Computed values

[DFT-HSE06] zinc-blende ZnS, zinc-vacancy-assisted migration of zinc-site nickel, 2- charge state, unpaired electrons: 2: migration barrier (in all three dimensions) = 1.20 eV, top of the highest hop in which the guest moves = 0.86 eV